{"compound": "PdNiGeSi", "space_group": "Pmn2₁, orthorhombic", "method": "HSE03+SOC", "remark": "doubtful", "density of states within about 0.2 eV of the Fermi energy [states/eV per atom]": 0.255}
{"compound": "Mg₂Y₂ZnAu₃", "space_group": "I4mm, tetragonal", "method": "PBEsol", "density of states within about 0.2 eV of the Fermi energy [states/eV per atom]": 0.496, "Hill shear modulus [GPa]": 27.47, "Young's modulus (Voigt–Reuss–Hill average) [GPa]": 73.88, "single-crystal elastic constant C11 [GPa]": 129.2, "single-crystal elastic constant C12 [GPa]": 30.81, "single-crystal elastic constant C13 [GPa]": 71.38}
{"compound": "CaIrSn", "space_group": "P4/nmm", "system": "at 6 GPa", "method": "rev-vdW-DF2", "density of states within about 0.2 eV of the Fermi energy [states/eV per atom]": 0.479}
{"compound": "Ru2Pt3", "space_group": "R-3m", "system": "+2.4% biaxial strain in the (0001) plane", "method": "BEEF-vdW", "density of states within about 0.2 eV of the Fermi energy [states/eV per atom]": 1.255, "total energy per atom referenced to zero strain [meV/atom]": 25.47, "mean in-plane stress σ_∥ (positive = tensile) [GPa]": 10.51}
{"compound": "IrCuAl2", "space_group": "Cmme", "method": "r2SCAN", "density of states within about 0.2 eV of the Fermi energy [states/eV per atom]": 0.072}
{"compound": "ordered WSi₀.₅Ge₀.₅", "space_group": "Pmmm, orthorhombic", "system": "using the Ti₂SiGe cell parameters", "method": "TPSS", "density of states within about 0.2 eV of the Fermi energy [states/eV per atom]": 0.779, "⟨v_F⟩ [10⁵ m/s]": 5.180}
{"compound": "Sc₂AsTe", "space_group": "P6₃/mmc, hexagonal", "system": "biaxial ε_∥ = -1%, (0001) plane", "method": "LDA", "density of states within about 0.2 eV of the Fermi energy [states/eV per atom]": 0.503, "total energy per atom referenced to zero strain [meV/atom]": 1.949, "mean in-plane stress σ_∥ (positive = tensile) [GPa]": -1.424}
{"compound": "NbMo", "space_group": "Cmmm, orthorhombic", "method": "SCAN+rVV10", "density of states within about 0.2 eV of the Fermi energy [states/eV per atom]": 0.593, "⟨v_F⟩ [10⁵ m/s]": 7.910}
{"compound": "TaW5Nb2", "space_group": "I4/mmm", "method": "LDA", "density of states within about 0.2 eV of the Fermi energy [states/eV per atom]": 0.430}
{"compound": "TiAuAg₂", "space_group": "I4/mmm, tetragonal", "method": "HISS", "remark": "doubtful: it relaxed to a cell whose proportions differ from the given one's by over 8%", "density of states within about 0.2 eV of the Fermi energy [states/eV per atom]": 0.353, "near-E_F spin polarization [%]": 1.36, "highest spin moment of any atom [μ_B]": 1.611}
{"compound": "NiAgIn4", "space_group": "P4/mmm", "system": "at 1.5 GPa", "method": "AM05", "density of states within about 0.2 eV of the Fermi energy [states/eV per atom]": 0.366}
{"compound": "Ti4PAsBiSb", "space_group": "P2/m", "system": "+1.5% biaxial strain in the (001) plane", "method": "HISS+SOC", "density of states within about 0.2 eV of the Fermi energy [states/eV per atom]": 0.368, "total energy per atom referenced to zero strain [meV/atom]": 4.900, "mean in-plane stress σ_∥ (positive = tensile) [GPa]": 2.796}
{"compound": "Rh₂Ga₂Ge", "space_group": "P3̄m1, trigonal", "method": "LDA", "density of states within about 0.2 eV of the Fermi energy [states/eV per atom]": 0.549}
{"compound": "MnGaSi", "space_group": "I4/mmm", "system": "+1% biaxial strain in the (001) plane", "method": "r2SCAN", "density of states within about 0.2 eV of the Fermi energy [states/eV per atom]": 0.412, "total energy per atom referenced to zero strain [meV/atom]": 2.529, "mean in-plane stress σ_∥ (positive = tensile) [GPa]": 3.107}
{"compound": "Zr₂LiAu", "space_group": "P4/mmm, tetragonal", "method": "r2SCAN", "density of states within about 0.2 eV of the Fermi energy [states/eV per atom]": 1.006, "⟨v_F⟩ [10⁵ m/s]": 3.949}
{"compound": "Ag₅Sn₂", "space_group": "P4/mmm, tetragonal", "method": "r2SCAN", "density of states within about 0.2 eV of the Fermi energy [states/eV per atom]": 0.315}
{"compound": "InGa₃NAs₃", "space_group": "Pm, monoclinic", "method": "LDA", "density of states within about 0.2 eV of the Fermi energy [states/eV per atom]": 0.061}
{"compound": "1T-TiTe₂", "space_group": "P3̄m1, trigonal", "method": "optB88-vdW", "density of states within about 0.2 eV of the Fermi energy [states/eV per atom]": 0.496, "⟨v_F⟩ [10⁵ m/s]": 3.534}
{"compound": "ZnZrNi₂", "space_group": "P4/mmm, tetragonal", "system": "using the MgZrNi₂ cell parameters", "method": "LDA", "density of states within about 0.2 eV of the Fermi energy [states/eV per atom]": 0.762, "⟨v_F⟩ [10⁵ m/s]": 3.401}
{"compound": "TiZrC", "space_group": "R3̄m, rhombohedral", "method": "PBEsol", "density of states within about 0.2 eV of the Fermi energy [states/eV per atom]": 0.543, "orientationally averaged unscreened plasma frequency [eV]": 3.520, "ab-plane unscreened plasma frequency [eV]": 3.893, "Drude plasma energy ħω_p along the c axis [eV]": 2.619, "direction-averaged resistivity scaling figure of merit (ρ_0λ) [10⁻¹⁶ Ω m²]": 15.66, "ρ_0λ within the basal plane [10⁻¹⁶ Ω m²]": 13.00}
{"compound": "KSmSe₂", "space_group": "R3̄m, rhombohedral", "system": "external pressure of 0.5 GPa", "method": "SCAN+rVV10", "density of states within about 0.2 eV of the Fermi energy [states/eV per atom]": 0.582, "⟨v_F⟩ [10⁵ m/s]": 0.874, "near-E_F spin polarization [%]": 99.99, "highest spin moment of any atom [μ_B]": 5.087}
{"compound": "Hf₂CO", "space_group": "P4/mmm, tetragonal", "method": "PBEsol", "density of states within about 0.2 eV of the Fermi energy [states/eV per atom]": 0.328, "⟨v_F⟩ [10⁵ m/s]": 8.064, "Hill shear modulus [GPa]": 138.7, "Young's modulus (Voigt–Reuss–Hill average) [GPa]": 350.8, "single-crystal elastic constant C11 [GPa]": 414.0, "single-crystal elastic constant C12 [GPa]": 235.2}
{"compound": "Hf₂GaSb₃", "space_group": "P4̄m2, tetragonal", "system": "external pressure of 3 GPa", "method": "vdW-DF3-opt1", "density of states within about 0.2 eV of the Fermi energy [states/eV per atom]": 0.363}
{"compound": "orthorhombic NiGe", "method": "HSE06", "density of states within about 0.2 eV of the Fermi energy [states/eV per atom]": 0.196}